Q: What does r²SCAN give for P at the (20-21)[1-210] symmetric tilt grain boundary in hcp Ru (one solute atom per 0.72 nm²) (remark: not checked against measurements; the host has moments that may be an artifact)?
A: The segregation energy to the free surface, referenced to a substitutional solute in bulk Ru, most favourable site on either fracture surface (negative favours segregation) is -3.21 eV.